## Ag3PO4 (space group #5)
r2SCAN results
calculated band gap: 0.32 eV

## Ba3SiO4Te (space group P1)
PBE results
calculated band gap: 2.91 eV

## NaNbSe2 (space group P63/mmc)
HSE06 results
calculated band gap: 1.00 eV

## ThMnB4 (space group Pbam)
r2SCAN results
calculated band gap: 0.00 eV

## LiAlSiO4 (space group #20), start: r²SCAN
GW (G0W0 from r²SCAN) results
calculated band gap: 8.78 eV

## PbHgTe2 (space group #62)
HSE06 results
calculated band gap: 1.29 eV

## Tl2CdTe4 (space group #122)
HSE06 results
calculated band gap: 0.22 eV

## Lu2NiTiO6 (space group #146)
r²SCAN+U results
calculated band gap: 3.55 eV

## CsLaTe2Cl (space group #164)
HSE06 results
calculated band gap: 1.57 eV

## LiLuTe2 (space group R-3m)
HSE06 results
calculated band gap: 1.70 eV

## SrCa3Si2 (space group #122)
HSE06 results
calculated band gap: 0.93 eV

## CsVN2 (space group #64)
r²SCAN+rVV10 results
calculated band gap: 1.29 eV

## tetragonal AgTaO3
r²SCANh results
calculated band gap: 2.95 eV

## H3B7O9 (space group #5)
PBE results
calculated band gap: 5.74 eV

## imiterite (Ag2HgS2) (space group P21/c), no spin
r2SCAN results
calculated band gap: 0.88 eV

## ThTe3 (space group P21/m)
HSE06 results
calculated band gap: 1.00 eV